- Hg3Se2 (P-421m, tetragonal): PBEsol density 9.469 g/cm³, mean distance to the nearest neighbour 2.712 Å, lattice constant a 8.021 Å, lattice constant c 4.142 Å, mean distance from the Hg site to its first shell of neighbours 3.129 Å
- InBiN2 (R-3m, rhombohedral): PBE density 9.665 g/cm³, mean distance to the nearest neighbour 2.434 Å, lattice constant a 3.498 Å, lattice constant c 17.11 Å, mean distance from the Bi site to its 6 nearest neighbours 2.558 Å